First-principles data

Task: estimate the r²SCAN on HSE06 geometries result for the As–C complex (As$_\text{Si}$–C$_\text{O}$) in alpha-quartz O$_{2}$Si [P3$_{2}$21] (charge 0, spin 1/2, about C1 symmetry, nucleus: O with 1 C at 1.35 Å and 1 Si at 1.64 Å, 1.35 Å from the atom with the most spin) (remark: in a test radical the isotropic part was over 25% off the all-electron value).
Answer: isotropic ¹⁷O hyperfine coupling a -38.6 MHz and axial ¹⁷O hyperfine coupling b (A∥ = a + 2b) -19.2 MHz

Q: What does r²SCAN on HSE06 geometries give for the Ti–vacancy complex (Ti$_\text{Hf}$–Vac$_\text{O}$) in monoclinic HfO$_{2}$ (charge 0, spin 1, on the O site with 3 Hf at a mean 2.08 Å, about C1 symmetry, nucleus: O with 4 Hf at 2.10 to 2.30 Å, 6.01 Å from the atom with the most spin) (remark: in a test radical the isotropic part was over 25% off the all-electron value)?
A: The isotropic ¹⁷O hyperfine coupling a is -5.79 MHz and the axial ¹⁷O hyperfine coupling b (A∥ = a + 2b) is -0.62 MHz.